Simulation summary

Compound	Space group	System	Functional	Remark	Electron affinity (EA) [eV]
ordered Mg₀.₄Zn₀.₆Se	I-4m2	(100) surface plane, 4.1-Å-thick slab	r2SCAN	-	3.20
barium metatantalate	P-31m	(11-20) surface plane, 10.7-Å-thick slab	PBEsol	-	3.14
Sr₂ZnSb₂	Cmc2₁	(100) surface plane, 6.9-Å-thick slab	PBEsol	-	3.41
MgMn₂F₆	R-3	(0001) surface plane, 20.3-Å-thick slab	PBEsol	doubtful: the cell's symmetry or starting geometry may have kept it from a lower structure	4.27
AlBiO₄	Cmmm	(100) surface plane, 6.5-Å-thick slab	vdW-DF3-opt2	-	7.31
ZrS₂I₂	P-1	sheet, 3L	r2SCAN+D3(BJ)-ATM	-	4.59
InAl₂Sb₃	C2	(100) surface plane, 13.3-Å-thick slab	HSE06	-	3.80
Pb4CdS5	I4/m	(001) surface, 11.7 Å film	r2SCAN	-	2.81
Pb₃S₂Se	Immm	(001) surface plane, 12.7-Å-thick slab	r2SCAN	-	3.25
PbSnS₂	Pmmn	(010) surface plane, 8.8-Å-thick slab	WC	-	3.65
EuCd2Sb2	P-3m1	(0001) surface, 22.3 Å film	HSE06	doubtful	3.67
PbCdZn₂Se₄	I-4	(100) surface plane, 15.3-Å-thick slab	PBEsol	-	3.76
K2TiF5	Immm	(100) surface, 9.9 Å film	HSE06	-	1.01
InBiO₄	Cmmm	(010) surface plane, 10.6-Å-thick slab	r2SCAN+D3(BJ)-ATM	-	7.16
lithium chloride	P6₃/mmc	(11-20) surface plane, 10.6-Å-thick slab	PBEsol	-	1.85
Cs2PbF6	P-3m1	(11-20) surface, 9.6 Å film	r2SCAN	-	4.49
BaSrCrO4	P21/m	(010) surface, 5.8 Å film	HISS	-	1.39
anhydrous magnesium sulfate	I4₁/amd	(100) surface plane, 9.9-Å-thick slab	LAK	-	2.04
KLi₂LuSb₂	P-3m1	(11-20) surface plane, 9.2-Å-thick slab	PBEsol	-	2.60
Ga₂Al₂BAs₅	R3m	(11-20) surface plane, 7.8-Å-thick slab	OFR2	-	4.09
ordered MoSe₁.₇₅S₀.₂₅	R3m	sheet, 2L	LDA+SOC	doubtful	4.08
ordered LaAs₀.₅Sb₀.₅	P6₃/mmc	(11-20) surface plane, 11.0-Å-thick slab	HISS	doubtful: this k-mesh is coarse for a metal	3.55
distrontium stannate	Cmce	(110) surface plane, 13.0-Å-thick slab	WC	-	2.84
thallium gallium selenide	I4/mcm	(100) surface plane, 11.9-Å-thick slab	LDA	-	5.33